Task: estimate the rev-vdW-DF2 result for SiHCl3(ads) → SiHCl2(ads) + Cl(ads) on Si-terminated TaSi2(10-12) at an Cl precoverage of 7.9 nm⁻² (1.53 nm² cell) (remark: the layer has a lower arrangement that the search missed; the surface itself rearranges; counts from the reactant's rearranged layer; the top may be too high, as its layer is in a higher form than the reactant's; may include a further rebuilding of the surface).
Answer: Si-Cl distance in the transition state (breaking bond) 2.25 Å, magnitude of the transition state's imaginary frequency (rigid slab) 157 cm-1, net Bader charge on the adsorbate in the transition state -0.25 e and zero-point correction to the forward barrier -0.07 eV

Q: What does rev-vdW-DF2 give for the dissociation of adsorbed SiClF2 into adsorbed SiF2 and adsorbed Cl on the Si-terminated (021) surface of ZrSi2 (c < a < b setting)?
A: The Si-Cl distance in the transition state (breaking bond) is 2.80 Å, the magnitude of the transition state's imaginary frequency (rigid slab) is 36 cm-1, the net Bader charge on the adsorbate in the transition state is -0.72 e and the zero-point correction to the forward barrier is -0.03 eV.